DFT results

Q: What does r2SCAN+rVV10 give for wurtzite MgSe (P6_3mc)?
A: The shear modulus is 17 GPa and the Young's modulus is 45 GPa.

Q: What does r²SCAN give for CaWO4 (C2/c)?
A: The shear modulus is 48 GPa and the Young's modulus is 123 GPa.
As measured, CaWO4 (I41/a) has a Young's modulus of 96 GPa. As measured, CaWO4 (tetragonal, I41/a) has a shear modulus of 37.23 GPa (293 K, Hill average of single-crystal elastic constants).

Task: estimate the r²SCAN result for Ca13Al14 (C2/m).
Answer: shear modulus 29 GPa and Young's modulus 71 GPa

Task: estimate the r2SCAN+rVV10 result for Zr3GeTe3 (I4132).
Answer: shear modulus 46 GPa and Young's modulus 114 GPa

Q: What does r2SCAN+rVV10 give for Ag24AuP7Te32 (P1)?
A: The shear modulus is 12 GPa and the Young's modulus is 31 GPa.

Task: estimate the r2SCAN+U result for M'-LuTaO4 (P2/c).
Answer: shear modulus 70 GPa and Young's modulus 179 GPa

Q: What does r²SCAN give for Li2Ca6Tl (Fmmm)?
A: The shear modulus is 16 GPa and the Young's modulus is 37 GPa.

Task: estimate the r²SCAN result for In5SnSb3Te (P1).
Answer: shear modulus 20 GPa and Young's modulus 51 GPa

Task: estimate the r2SCAN+rVV10 result for Hg8Cd15TcSe16S8 (P1).
Answer: shear modulus 13 GPa and Young's modulus 37 GPa

Q: What does r²SCAN give for Mg7In4 (P-6m2)?
A: The shear modulus is 23 GPa and the Young's modulus is 59 GPa.

Q: What does r²SCAN give for Zr5Au3 (P4/mmm)?
A: The shear modulus is 39 GPa and the Young's modulus is 106 GPa.

Q: What does r²SCAN give for ScCu5Ga7 (Imm2)?
A: The shear modulus is 57 GPa and the Young's modulus is 145 GPa.

Task: estimate the r²SCAN result for Hf2O(PO4)2 (Cmce).
Answer: shear modulus 72 GPa and Young's modulus 189 GPa

Q: What does r²SCAN give for Sn4As3 (R-3m)?
A: The shear modulus is 34 GPa and the Young's modulus is 83 GPa.

Task: estimate the r²SCAN result for LaCuGe2 (Cmcm).
Answer: shear modulus 47 GPa and Young's modulus 120 GPa

Q: What does r²SCAN give for Ca5Cu2N4 (P4/ncc)?
A: The shear modulus is 35 GPa and the Young's modulus is 90 GPa.

Task: estimate the r²SCAN result for Ba5YO6 (C2/m).
Answer: shear modulus 42 GPa and Young's modulus 107 GPa

Q: What does r²SCAN give for Hf2S (P6_3/mmc)?
A: The shear modulus is 81 GPa and the Young's modulus is 204 GPa.

Task: estimate the r²SCAN result for Fe2P5O16 (P2/c).
Answer: shear modulus 34 GPa and Young's modulus 81 GPa

Q: What does r²SCAN give for TaPd6Zn (P4/mmm)?
A: The shear modulus is 76 GPa and the Young's modulus is 202 GPa.

Q: What does r2SCAN+rVV10 give for Zr2CoCuGe2 (P3m1)?
A: The shear modulus is 90 GPa and the Young's modulus is 227 GPa.

Task: estimate the r²SCAN result for Pb2Cu4CdZnSe8 (P-42m).
Answer: shear modulus 19 GPa and Young's modulus 52 GPa

Q: What does r²SCAN give for Nb4CrSi3 (I4/mcm)?
A: The shear modulus is 113 GPa and the Young's modulus is 283 GPa.

Task: estimate the r²SCAN result for NaBiS2 (R-3m).
Answer: shear modulus 28 GPa and Young's modulus 69 GPa